{"formula": "decomposition of surface-bound CN to surface-bound carbon and nitrogen atoms on aluminum/rhodium-terminated RhAl(110)", "xc": "optB88-vdW//rev-vdW-DF2", "remark": "the same calculation in rev-vdW-DF2 missed its lab check", "forward barrier Ea,fwd, referenced to the adsorbed reactant [eV]": 2.66}
{"formula": "CH3CH(C)CH3 adsorbed on Al-terminated γ-TiAl(110)", "xc": "rev-vdW-DF2", "closest C(ads)–Al(surf) contact [Å]": 2.10, "closest C(ads)–Ti(surf) contact [Å]": 2.16, "maximum C-C bond length within the adsorbate [Å]": 1.56}
{"formula": "gaseous BH(OMe)", "case": "name: hydrido(methoxo)boron", "xc": "B2GP-PLYP-D3(BJ)//ωB97X-D3(BJ)", "remark": "not checked against measurements", "vertical ionization energy [eV]": 7.92, "adiabatic ionisation energy [eV]": 6.27, "electron affinity (adiabatic) [eV]": -0.02, "first VDE of the corresponding monoanion [eV]": 0.25}
{"formula": "a single Sn adatom on W(110)", "case": "unreacted with the surface", "xc": "RPBE", "remark": "the same calculation in r2SCAN+rVV10 missed its lab check", "adsorption energy relative to the isolated gas-phase atom (positive = exothermic) [eV]": 3.89}
{"formula": "gas-phase reaction AlHF2 → AlHF + F", "xc": "a collision-limit estimate on r2SCAN-D4//PBE0-D3(BJ)", "remark": "not checked against measurements", "upper limit of log10 k∞ (k∞ in s⁻¹) at 200 °C": -53.7, "upper limit of log10 k∞ (k∞ in s⁻¹) at 300 °C": -41.3, "upper limit of log10 k∞ (k∞ in s⁻¹) at 400 °C": -32.6}
{"formula": "Ti substituting for Ir at the Σ3 (111)[1-10] symmetric tilt grain boundary in IrAl with the CsCl structure", "case": "one solute atom per 0.62 nm²", "xc": "RPBE", "remark": "not checked against measurements; the fracture surfaces are metastable", "solute-induced change in the work of separation per solute atom in the Rice-Wang model, lowest-energy site on either fracture surface (negative = embrittling) [eV]": -1.22}
{"formula": "tetragonal polymorph of ZrO2 (P42/nmc)", "case": "clamped to the polar phase's (111) plane at +2% biaxial strain, in its own lowest orientation", "xc": "r2SCAN+rVV10", "remark": "not checked against measurements", "shortest pseudocubic lattice parameter [Å]": 5.114, "middle pseudocubic lattice parameter [Å]": 5.115, "longest edge of the pseudocubic cell [Å]": 5.249}
{"formula": "amorphous InGaZnO4", "case": "O atom (neighbours Ga at 1.79 Å (which has 3 O), Zn at 1.93 Å (5 O), Zn at 2.06 Å (6 O); 2.81 Å from the defect) at an O vacancy (charge +1; the missing O was bonded to 1 In, 1 Ga and 2 Zn; nearest metals Ga at 1.9 Å, Zn at 2.2 Å, Zn at 2.3 Å, In at 2.4 Å and Zn at 3.3 Å)", "xc": "LAK on r2SCAN geometries", "remark": "a learned potential made the glass; it may ionize in a larger cell; this form is never the stable one in HSE06", "s-orbital spin population in the atom's PAW sphere [electrons]": 0.005, "np↑ − np↓ within the atomic PAW sphere [electrons]": 0.046}
{"formula": "the gas-phase reaction RhHBr2 → RhBr + HBr", "xc": "transition-state theory on ωB97M-V//PBE0-D3(BJ)", "remark": "not checked against measurements; the saddle lies below the separated products; unsure, as CCSD(T) disagrees; the functionals disagree widely; a ground state's spin is unsure; spin-orbit coupling is treated only roughly; spin-contaminated; the program warned about an electronic state; the products need a change of spin", "log10 of the high-pressure-limit unimolecular rate constant k∞ in s⁻¹ at 200 °C": 4.1, "log10 of the high-pressure-limit unimolecular rate constant k∞ in s⁻¹ at 300 °C": 5.7, "log10 of the high-pressure-limit unimolecular rate constant k∞ in s⁻¹ at 400 °C": 6.9}
{"formula": "a (001) superlattice of perovskite SrTiO3 and LaAlO3", "case": "3 and 1 cation planes in turn, stress-free, space group P4bm, pseudocubic axes a ≤ b", "xc": "r2SCAN+rVV10", "remark": "not checked against measurements", "lattice parameter a [Å]": 3.859, "unit-cell dimension b [Å]": 3.859, "lattice constant c [Å]": 3.891, "volume per formula unit [Å3]": 57.95, "average bond angle at the anions bridging octahedra [deg]": 172.1}
{"formula": "wurtzite GaN containing 16.7 at.% boron relative to total cations", "case": "(0001) film at 0% biaxial strain, one quasi-random Ga40B8N48 cell", "xc": "r2SCAN+rVV10", "volume/cation [Å3]": 20.57, "lattice constant ratio (c/a)": 1.641, "ū (cell-averaged internal parameter)": 0.3784, "σin-plane, mean (+ tensile, − compressive) [GPa]": 0.0}
{"formula": "bare monoclinic HfO2(-111)", "case": "surface Hf atom (bonded to 6 O and H, and to Si of the adsorbate; 0.8 Å below the adsorbate-free surface's top heavy atom) beside reacted Si2H6 (split into SiH3 (on O) and SiH3 (on Hf)), coverage 0.76 per nm²", "xc": "r2SCAN ΔSCF on r2SCAN+rVV10 geometries", "remark": "its lab check passed, but had no case like this; other products may be lower; less sure for a transition metal in a compound", "Hf 4f7/2 chemical shift referenced to the substrate's own Hf 4f7/2 line [eV]": -0.17, "Hf 4f7/2 BE shift from the substrate line (initial-state part only) [eV]": -0.23, "ΔBE_final(Hf 4f7/2) vs. substrate peak [eV]": 0.06}
{"formula": "amorphous Si2N2O with 1.7 NH2, 3.4 OH and 3.4 NH per nm²", "case": "recoil ejection of OH from the surface, kick along the outward normal to the group OH as a whole, which has 1 O-Si bond to the surface and whose O lies 1.02 Å below the highest atom, 1.18 nm² cell at 0 K", "xc": "DFT (r2SCAN)", "remark": "not checked against measurements; a learned potential made the glass", "neutral OH removal energy at frozen geometry [eV]": 6.00}
{"formula": "beryllium- and tantalum-doped TiO2 anatase (1 Be and 2 Ta in place of titanium in 16 formula units)", "case": "lowest arrangement found, stress-free, space group P1, the ideal anatase cell's axes a ≤ b", "xc": "r2SCAN+rVV10", "remark": "not checked against measurements; includes local shifts around the defects", "average polar displacement of Ti along a [Å]": 0.013, "average polar displacement of Ti along b [Å]": 0.001, "average Ti polar off-centering along c [Å]": 0.010}
{"formula": "amorphous In-Ga-Zn-O (In:Ga:Zn = 1:1:4)", "case": "Zn atom (bonded to 4 O; 3.31 Å from the defect) at an O vacancy holding one H (charge +1; as H on metal; the missing O was bonded to 1 In and 3 Zn; nearest metals Zn at 1.7 Å, Zn at 1.9 Å, In at 2.2 Å, Zn at 2.5 Å and Ga at 3.6 Å)", "xc": "DFT (r2SCAN)", "remark": "not checked against measurements; a learned potential made the glass; without the cell's charged background, about 0.2 eV higher per unit of positive charge; with the core hole its sign may differ", "initial-state chemical shift of the Zn 1s binding energy from its mean in the defect-free film [eV]": 0.41, "ΔEB(Zn 1s, initial state) with respect to the same site in the defect-free cell [eV]": -0.03}
{"formula": "aqueous-phase reaction between HCl and SiF3(NHSiH3) forming SiF3Cl and SiH3(NH2)", "case": "undissociated molecules at 1 mol/L in pure water, no explicit solvent", "xc": "ωB97M-V/SMD//B3LYP-D4", "remark": "checked against only a few measurements", "free-energy change ΔG from reactants to products at 25 °C [kJ/mol]": 1.3, "ΔrE (electronic) [kJ/mol]": 3.2}